Calculated properties

r2SCAN+D3(BJ) gives a 2D form of monoclinic ordered InSe0.75S0.25 [#8] (2-layer) (remark: doubtful) a harmonic mean of the directional hole effective masses of 3.260 m0.